Simulation summary

Task: estimate the HSE06 on r2SCAN+rVV10 geometries result for polar orthorhombic (Pca21) HfO2 with Ca on 3.12% of the cation sites and compensating vacancies on 1.56% of the O sites ((111) film at +1% biaxial strain, one quasi-random Hf31CaO63 cell, uniform polarization reversal through the tetragonal structure) (remark: the tetragonal structure is no minimum here, so the path may pass by others).
Answer: calculated band gap (at the transition state) 5.73 eV

Q: What does r2SCAN+rVV10 give for an N atom (in a molecule with no bond to the surface; bonded to 2 H and C; accepting an H bond from O, donating an H bond to O) of intact adsorbed (3-aminopropyl)triethoxysilane on hydroxylated α-cristobalite SiO$_2$(101) (single silanols, 4.9 OH/nm²) (adsorbed at an areal density of 0.61/nm²)?
A: The shortest bond length N-H is 1.01 Å, the longest bond length N-H is 1.02 Å, the bond length N-C is 1.47 Å, the hydrogen-bond length from H to its acceptor (accepted from O) is 1.54 Å, the hydrogen-bond length from H to its acceptor (donated to O) is 2.29 Å and the height above the adsorbate-free surface's top heavy atom is 1.3 Å.

Q: What does r2SCAN + harmonic transition-state theory give for oxygen vacancy near the a-HfO$_2$/a-InGaZn$_4$O$_7$ interface (5.5 Å into the amorphous HfO2 from interface 2, total charge +1, reaction: H in the O vacancy → the vacancy + H on a nearby anion) (remark: one path at one site in one model; may include a change elsewhere in the stack; only H's modes are counted; no tunnelling; not checked against measurements)?
A: The kinetic isotope effect on the forward rate, hydrogen over deuterium (at 125 °C) is 1.6 and the kinetic isotope effect on the forward rate, hydrogen over deuterium (at 400 °C) is 1.4.

Task: estimate the scalar-relativistic r2SCAN result for the carbon–potassium neutral-atom pair in isolation (μ < 0 if K is δ−, lowest-energy electronic solution found).
Answer: dipole moment (0.8 Å apart) 1.70 D, dipole moment (0.9 Å apart) 2.73 D, dipole moment (1 Å apart) 3.72 D, dipole moment (1.1 Å apart) 4.53 D, dipole moment (1.2 Å apart) 5.11 D and dipole moment (1.3 Å apart) 5.47 D

Task: estimate the r2SCAN+rVV10 result for an N atom (in C4H13N2Si; bonded to 2 C and Si, and to Si of the surface) of reacted SiH(NMe2)3 (split into C4H13N2Si (on Si) and C2H6N (on Si)) on bare Si(100), with buckled dimers (p(2×2)) (coverage 0.85 per nm²) (remark: other products may be lower).
Answer: bond length N-C 1.49 Å, bond length N-Si 1.95 Å, bond length N-Si (to the surface) 1.93 Å and height above the adsorbate-free surface's top heavy atom 1.2 Å

Task: estimate the r2SCAN+rVV10 on rescaled rev-vdW-DF2 geometries result for the RuAl(100) slab with one S atom substituted at the Ru site 4.3 Å below its Al-terminated surface (remark: the same calculation in rev-vdW-DF2 missed its lab check on pure metals).
Answer: substitution energy (S taken from gaseous H2S minus H2, Ru returned to solid Ru) 1.66 eV

Q: What does LAK on r2SCAN geometries give for an O atom (bonded to 2 Ga and 2 Zn at 1.84 to 2.47 Å) in amorphous InGaZnO4 of low density (5.53 g/cm³) (defect-free, quenched sample 3) (remark: such values missed their lab check; a learned potential made the glass)?
A: The quadrupole coupling C_Q of ¹⁷O is -3.91 MHz.

Task: estimate the r2SCAN+rVV10 with HSE06 band edges result for a manganese atom occupying a cadmium lattice site in cubic CdMg$_3$Te$_4$ (P$\bar{4}$3m) (ordered phase of the alloy, optimal growth conditions for incorporation, chemical potentials of -0.23 eV (Mn) and 0 eV (Cd) relative to their elemental references) (remark: not converged with the cell's size; not checked against measurements).
Answer: formation energy with Fermi level at valence band top (charge +1) 0.13 eV

Q: What does HSE06 on r2SCAN geometries give for an O atom (neighbours Zn at 1.88 Å (which has 3 O), Zn at 2.05 Å (4 O), Zn at 2.06 Å (4 O), In at 2.19 Å (6 O); 3.36 Å from the defect) at an O vacancy holding one H (charge +1; as H on metal; the missing O was bonded to 1 In and 3 Zn; nearest metals Zn at 1.9 Å, Zn at 1.9 Å, Zn at 2.5 Å, In at 2.7 Å and In at 3.3 Å) in In-Zn-O in the amorphous phase (In:Zn at. ratio 1:3) (remark: such values missed their lab check; a learned potential made the glass; the structure isn't a minimum in HSE06)?
A: The quadrupole coupling C_Q of ¹⁷O is -2.54 MHz and the field-gradient asymmetry η is 0.73.

Task: estimate the CCSD(T)//ωB97X-D3(BJ) result for the reaction IrCl(CO)$_2$(g) → Ir(CO)$_2$(g) + Cl(g) (remark: not checked against measurements; includes a large, rough spin-orbit shift).
Answer: bond dissociation energy at 0 K 3.93 eV

Task: estimate the ωB97M-V/SMD//B3LYP-D4 result for the aqueous cleavage of the Ge-Ge bond of Ge(GeH3)F2-GeH3 (a cluster model of germanium) by HF (3 further explicit waters, etchant at 1 mol/L, direct path with no adduct) (remark: this method missed its lab check).
Answer: Gibbs energy of the reactant complex relative to the separated reactants (25 °C) 28.1 kJ/mol, Gibbs energy of the intermediate relative to the separated reactants (with the bond broken and a new group on the center, 25 °C) 137.7 kJ/mol, Gibbs energy of the second transition state relative to the separated reactants (2 H transfers, 25 °C) 145.6 kJ/mol and Gibbs energy of the product complex relative to the separated reactants (25 °C) 9.7 kJ/mol

Task: estimate the one-shot HSE06 on r2SCAN+rVV10 orbitals and geometries result for a free-standing (100) slab of polar orthorhombic (Pca21) HfO$_2$ with 2 cation layers (polar axis [001], no adsorbates) (remark: not checked against measurements; the film left that phase as it relaxed, and what it became depends on the search).
Answer: excess energy per surface area (mean of both faces, relative to the crystal) 1.301 J/m² and energy relative to the bulk monoclinic (P21/c) phase 1098.0 meV per cation

Q: What does LDA give for wurtzite AlN with B on 4.17% of the cation sites ((0001) film at -3% biaxial strain, one quasi-random Al46B2N48 cell, single domain) (remark: the same calculation in r2SCAN+rVV10 missed its lab check)?
A: The piezoelectric constant d33,f of a clamped film (along its normal) is 2.29 pm/V.

Q: What does PBE0-D3(BJ) give for the gas-phase reaction Al(dmap)I2 → Al(CH3N(CH2)CH3)I2 + CH3CHO (dmap: 1-dimethylamino-2-propoxide) (remark: the same calculation in ωB97M-V missed its lab check on main-group barriers; the saddle lies below the separated products)?
A: The activation enthalpy at 298 K (one step) is 258.0 kJ/mol and the activation entropy at 298 K and 1 bar (one step) is 20 J/(mol K).

Q: What does PBEsol give for substitutional copper in 3C-metallic silver (remark: this method missed its lab check)?
A: The relaxation volume is -4.8 Å³, the slope of the formation energy with tensile biaxial strain in the (111) plane is 40 meV/% and the slope of the formation energy with tensile strain under uniaxial stress along [100] is 5 meV/%.

Task: estimate the r2SCAN+rVV10//rev-vdW-DF2 result for the reaction H2* → 2 H* on Ru(0001) precovered with 1.3 chd per nm² (1.59 nm² cell, chd: 1,3-cyclohexadiene) (remark: the same calculation in rev-vdW-DF2 missed its lab check on clean surfaces' barriers; the search may have missed a lower arrangement of the layer).
Answer: activation barrier from the adsorbed reactant 0.18 eV, reverse activation barrier from the separately adsorbed products 0.93 eV and energy of the transition state relative to the gas-phase reactant -0.47 eV

Task: estimate the rev-vdW-DF2 result for Ta in place of one Mo atom 4.0 Å below the stepped Mo(321) surface (remark: this method missed its lab check on pure metals).
Answer: substitution energy (Ta taken from solid Ta, Mo returned to solid Mo) -0.50 eV

Q: What does r2SCAN-D4/SMD//B3LYP-D4 give for cleavage of the Si–O bond in Si(OSiH$_3$)$_2$(CH$_3$)-OSiH$_3$, a molecular model of low-k organosilicate glass, by the NH$_2$O⁻ ion in water (with 3 extra explicit water molecules and 1 M etchant, via an associative route) (remark: this method missed its lab check)?
A: The Gibbs energy barrier at 25 °C (largest rise from the reactants or any minimum reached first) is 47.8 kJ/mol and the log10 of the Eyring rate per bond in s⁻¹ (25 °C, 1 mol/L of etchant) is 4.4.

Q: What does PBEsol ΔSCF on r2SCAN+rVV10 geometries give for a Cl atom (in C3H7Cl2Si; bonded to Si, and to Zr of the surface; Cl-Si 2.20 Å, Cl-surface Zr 2.74 Å) of reacted Si(nPr)Cl3 (split into C3H7Cl2Si (on O and Zr) and Cl (on Zr)) on ($\bar{1}$11)-oriented monoclinic ZrO$_2$ after surface hydroxylation (4.5 × 10¹⁴ OH/cm² in bridging sites) (adsorbed at an areal density of 0.75/nm²) (remark: not checked against measurements; other products may be lower)?
A: The core-level Cl 2p3/2 binding-energy shift (relative to Cl bonded to Si in gaseous Si(nPr)Cl3) is -1.78 eV.

Task: estimate the ωB97M-V//PBE0-D3(BJ) result for the gas-phase reaction Mo(N(CH3)2)4 → Mo(CH3NCH2)(N(CH3)2)2 + HN(CH3)2 (remark: this method missed its lab check on main-group barriers; the products need a change of spin).
Answer: activation enthalpy at 298 K (one step) 174.5 kJ/mol

Task: estimate the PBEsol on r2SCAN geometries result for Al-site Ga at the energy barrier top for 1/6[11$\bar{2}$] shear on (111) in cubic aluminium (Fm$\bar{3}$m) (remark: not checked against measurements).
Answer: segregation energy (on the site nearest the fault plane, negative if bound) -0.051 eV

Task: estimate the r2SCAN result for Ta at the Rh(111)/α-Al$_2$O$_3$(0001) coincidence interface with Al-terminated α-Al$_2$O$_3$ (one solute atom per 0.75 nm², with Al$_2$O$_3$ strained -2.2% and -2.2% to fit a 3:1 surface-cell match at 30° rotation) (remark: not checked against measurements; an idealized interface, with no sites tried inside the Al2O3; the cell's two interfaces act on each other across the thin layer; the host has moments that may be an artifact).
Answer: segregation energy from a substitutional site in bulk Rh (negative if bound) (most stable site) -0.36 eV

Q: What does r2SCAN with semicore states give for a Zn atom (bonded to 4 O at 1.91 to 2.26 Å) in amorphous 3:1:2 indium-gallium-zinc oxide (no defects, quench #3) (remark: such values missed their lab check; a learned potential made the glass)?
A: The quadrupole coupling C_Q of ⁶⁷Zn is 38.3 MHz.

Q: What does transition-state theory on HSE06-D3(BJ)//r2SCAN+rVV10 (no better than guessing on published processes) give for the initial uptake of dichlorobis(cyclopentadienyl)hafnium with no inhibitor on amorphous Si$_3$N$_4$ film surface (4.3 NH$_2$/nm² and 4.3 NH/nm²) against amorphous SiO$_2$ film surface (4.1 OH/nm²) (p$_{precursor}$ = 10 Pa) (remark: r2SCAN+rVV10 missed its lab check on sticking probabilities; first steps on ideal surfaces, not a film's selectivity; one patch of a glass that a learned potential made; the limits are for a further step that takes 1 s or no time; the reference surface relaxed to a lower form; the slab has a lower form; this approach missed its lab check on selectivity; uptake on SiO2 may be too low)?
A: The lower limit of log10 of the uptake rate on Si3N4 over that on SiO2 (150 °C) is -6.1 and the upper limit of log10 of the uptake rate on Si3N4 over that on SiO2 (150 °C) is -4.3.